Simulation summary

r2SCAN+rVV10 predicts that TlCdBr3 (Pnma) has an electron density of states mass of 1.7 m_e, an effective density of conduction states at 300 K of 5.8e+19 per cm³, a distance to the next conduction band of 0.00 eV, a hole mass of 1.2 m_e, a hole density of states mass of 1.7 m_e and an effective density of valence states at 300 K of 5.6e+19 per cm³. r²SCAN gives LaY2Au2Zn2Si4 (Immm) a volume of 19.7 Å³/atom. r2SCAN+rVV10 predicts that Sb(SeO3)2 (R3) has a colour CIELAB (L*) of 47, a colour CIELAB (a*) of -2, a colour CIELAB (b*) of -7 and a colour CIELAB (C*) of 8. r²SCAN predicts that GdMoB4 (Pbam) has a magnetisation of 1.27 T. r²SCAN gives Zr6VZn5 (Cmmm) a formation energy of -0.26 eV/atom. r2SCAN shifted to the HSE06 gap predicts that Li3ScF6 (P-3c1) has a refractive index at long wavelengths of 1.44, an electronic permittivity of 2.07, a refractive index at 589 nm of 1.45, a birefringence at long wavelengths of 0.018, a birefringence at 589 nm of 0.018 and a Abbe number of 94. r2SCAN+rVV10 gives Ca2IrAl (R3m) a volume of 28.4 Å³/atom. r2SCAN+U predicts that K4CuV5O15Cl (P4) has a mean spins with what they induce (Cu) of 1 μB. r²SCAN gives TiNbSn (P63/mmc) a states at Fermi level with spin-orbit coupling of 0.85 per eV per atom. r²SCAN gives MnPd4Sn (C2/m) a sizes of spin moments (with spin-orbit coupling, Mn) of 4.17 μB. r²SCAN gives Ta5Ru6Pd (Immm) a states at the Fermi level per eV per atom of its element (Ta 5d) of 0.47, a states at the Fermi level per eV per atom of its element (Ru 4d) of 0.41 and a states at the Fermi level per eV per atom of its element (Pd 4d) of 0.20. r2SCAN+rVV10 shifted to the HSE06 gap gives K2ZnBr3Cl (P21/m) a refractive index at 589 nm (at 21° from a) of 1.72, a refractive index at 589 nm (along b) of 1.73 and a refractive index at 589 nm (at 40° from c) of 1.73. r2SCAN+rVV10 gives CsCuInBr6 (P1) a volume of 31.6 Å³/atom. r2SCAN+rVV10 predicts that HgCdSe2 (P-4m2) has a bulk over shear modulus of 4.00, a longitudinal sound speed of 3.24 km/s, a transverse sound speed of 1.40 km/s, a mean sound speed of 1.58 km/s, a Debye temperature of 154 K and a minimum lattice thermal conductivity of 0.36 W/(m K). r²SCAN gives RaB4S7 (Pmn21) a mean Bader basin volume (Ra) of 27.8 Å³, a mean Bader basin volume (B) of 3.9 Å³ and a mean Bader basin volume (S) of 23.2 Å³. HSE06 gives LiCaTa2O6F (Imma) a calculated least direct gap of 5.70 eV, a calculated band gap with spin-orbit coupling of 5.28 eV and a calculated least direct gap with spin-orbit coupling of 5.53 eV. r²SCAN gives Hf4ZrMo (C2/m) a quadrupole coupling size (Mo) of 2.75 MHz and a highest NQR line (Mo) of 0.766 MHz. r²SCAN gives ScZr2In (Cmcm) a states at the Fermi level of 0.76 per eV per atom. r²SCAN predicts that Y4InGe3 (Pmm2) has a mean Bader charge (Y) of 1.54 e, a mean Bader charge (In) of -1.35 e and a mean Bader charge (Ge) of -1.61 e. r²SCAN predicts that Er4Os7Ge6 (Im-3m) has a volume of 16.7 Å³/atom. r²SCAN gives SrCu4As3 (P4/mmm) a volume of 17.3 Å³/atom. r²SCAN predicts that Cu8GaAl2 (C2/m) has a formation energy of -0.15 eV/atom. r²SCAN predicts that Tb2ReC2 (Pnma) has a field gradient Vzz (Re) of -44.8 ×10²¹ V/m², a field gradient's asymmetry (Re) of 0.76, a quadrupole coupling size (Re) of 2100 MHz and a highest NQR line (Re) of 578 MHz. r²SCAN gives Y2NiRh2 (Immm) a nearest neighbours (Ni–Rh) of 2.51 Å and a nearest neighbours (Y–Rh) of 2.81 Å.